DFT results

WTiNS (P$\bar{6}$m2, no. 187) / LAK / computed bandgap energy 0.00 eV